Calculated properties

Cd1 Mg9 O12 Zn2 (C2/m, No. 12) by DFT (PBE) → density 4.502 g/cm³, mean distance to the nearest neighbour 2.105 Å, lattice constant a 5.282 Å, lattice constant b 9.149 Å, lattice constant c 10.14 Å, β of the conventional cell 100.0 °
magnesium oxide (MgO), (110) slab, t_film = 7.5 Å by DFT (r2SCAN) → electron affinity 2.41 eV; vs expt.: MgO (rocksalt, Fm-3m): electron affinity = 0.85 eV (300 K)